DFT results

HSE06 hybrid DFT run on Hf1 N4 Ti4 [#87], neutral titanium antisite on the hafnium site (TiHf), 36-atom simulation cell, with respect to the elemental phases (remark: doubtful: it includes the strain energy of another functional's geometry) finished: formation enthalpy = -0.21 eV
r2SCAN meta-GGA run on In2 Te3 [#167], (0001) facet, thickness t = 10.0 Å finished: conduction band minimum below the vacuum level = 5.31 eV
HSEsol run on Ca1 Pb4 S5 [#71], (001) facet, thickness t = 10.4 Å finished: computed Eg = 1.16 eV
HSE06 hybrid DFT run on N2 O1 Zr2 [#12], (100) facet, thickness t = 9.5 Å finished: computed direct band gap = 2.575 eV
HSE06 hybrid DFT run on Cu2 Si4 Ti1 Zr1 [#99], neutral silicon antisite on the copper site (SiCu), 32-atom supercell finished: electronic DOS in a window of about ±0.4 eV centered on the Fermi energy = 0.198 states/eV per atom
r2SCAN+D3(BJ)-ATM run on Bi2 O6 Pd1 Sr1 [#146], silver incorporated on the palladium sublattice (AgPd), substituted fraction x = 1/4 (remark: doubtful: the cells may differ in a second way, such as a distortion that only some of them made, so their differences needn't come from the stated change) finished: ΔE_sub = 0.77 eV
PBEsol+D3(BJ) run on Sr1 Zn1 [#62], neutral interstitial carbon (C(i)), 32-atom supercell finished: electronic DOS in a window of about ±0.4 eV centered on the Fermi energy = 0.807 states/eV per atom
HISS run on In1 S1 Sb3 Te5 [#8], nanosheet, 1 layer thick (remark: doubtful) finished: IP = 5.50 eV
WC run on Co1 Ge1 Zr2 [#11] (remark: doubtful: it includes the strain energy of another functional's geometry) finished: ΔEf = -0.65 eV atom⁻¹
DFT (PBEsol) run on Al1 Pd14 Zn1 [#123], platinum incorporated on the palladium sublattice (PtPd) (site 1 of 5), substituted fraction x = 1/28 finished: ΔE_sub = 0.00 eV
HSE06 hybrid DFT run on rocksalt ZnO [#225], ruthenium incorporated on the zinc sublattice (RuZn), substituted fraction x = 1/27 finished: computed width of the largest electronic gap close to EF = 1.780 eV, computed gap between the highest occupied and lowest unoccupied levels = 0.988 eV; vs measured: undoped ZnO (wurtzite, P63mc): band gap 3.2 eV
DFT (PBEsol) run on RbKS [Pnma], (100) surface, 12.2 Å film finished: conduction band minimum below the vacuum level = 0.91 eV
r2SCAN meta-GGA run on Ge3 Hf3 Ni2 Si1 [#8] finished: crystal density = 10.59 g/cc, mean nearest-neighbour (NN) spacing = 2.412 Å, unit-cell edge length a = 9.702 Å, b-axis lattice constant = 4.013 Å, c-axis lattice parameter = 7.711 Å, conventional unit-cell parameter β = 110.1 °
SevenNet-l3i5 (machine-learned potential) run on C1 S1 Zr4 [#10] finished: volume per atom = 18.9 Å3/atom
r2SCAN meta-GGA run on Na3CrSiCO7 [P21/m] finished: unit-cell edge length a = 5.158 Å, b-axis lattice constant = 6.539 Å, c-axis lattice parameter = 8.801 Å, crystal density = 3.057 g/cc, mean nearest-neighbour (NN) spacing = 1.691 Å, conventional unit-cell parameter β = 91.78 °
DFT (PBEsol) run on Au4 Ca1 Cd2 [#139], nickel incorporated on the gold sublattice (NiAu), substituted fraction x = 1/16 finished: electronic DOS in a window of about ±0.4 eV centered on the Fermi energy = 0.333 states/eV per atom
MVS run on Rh5Sn [C2/m], (010) surface, 3.9 Å film finished: work function Φ = 4.90 eV
r2SCAN meta-GGA run on Ca1 La2 Ru1 [#12], (100) facet, thickness t = 12.6 Å finished: electronic DOS in a window of about ±0.2 eV centered on the Fermi energy = 0.737 states/eV per atom
r2SCAN+rVV10 run on La3 O9 Sc2 Y1 [#8], neutral scandium vacancy (VSc) (4-fold site), 45-atom supercell finished: total magnetization of the cell = 1 μ_B, largest on-site spin moment = 0.567 μ_B
MACE-MPA-0 (machine-learned potential) run on Al3 In1 N4 O4 Zn4 [#1] finished: bulk modulus K = 145 GPa
HSE06 hybrid DFT run on Mn1 N3 Zn2 [#36], (110) facet, thickness t = 9.4 Å (remark: not the ground state; doubtful: the result may have an error that comes from the set-up or the analysis) finished: largest on-site spin moment = 2.090 μ_B
DD-RSH-CAM run on U3H2O10 [P-1] finished: computed width of the largest electronic gap close to EF = 5.882 eV, computed gap between the highest occupied and lowest unoccupied levels = 5.882 eV
DFT-LDA run on Cd4 Mg1 O8 Zn3 [#1] (remark: doubtful: the gap is so narrow that the bands may be inverted) finished: hole effective mass mh* harmonically averaged over directions = 0.219 m_0
BEEF-vdW run on La2Rh2Zn [C2/c], (001) surface, 11.5 Å film (remark: doubtful: it includes the strain energy of another functional's geometry) finished: surface energy σ = 1.21 J m⁻²